Pd4TiHf2Sb4 (space group I-42m) / DFT-r2SCAN / G: 45.1 GPa / modulus of elasticity: 120 GPa / Poisson's ratio: 0.33 / ρ: 8.99 g cm⁻³ / B: 116 GPa / universal anisotropy factor A_U: 0.25
AuNiAgO4 (space group Imma) / r2SCAN+U / G: 26.4 GPa / modulus of elasticity: 74.4 GPa / Poisson's ratio: 0.41 / ρ: 8.19 g cm⁻³ / B: 133 GPa / universal anisotropy factor A_U: 1.3
HfMn2Ga4 (space group I4/mmm) / DFT-r2SCAN / G: 65.3 GPa / modulus of elasticity: 161 GPa / Poisson's ratio: 0.23 / ρ: 8.79 g cm⁻³ / B: 98.4 GPa / universal anisotropy factor A_U: 0.53
Zn2YLaAs2O2 (space group P4mm) / DFT-r2SCAN / G: 33.5 GPa / modulus of elasticity: 88.0 GPa / Poisson's ratio: 0.31 / ρ: 6.19 g cm⁻³ / B: 76.4 GPa / universal anisotropy factor A_U: 2.0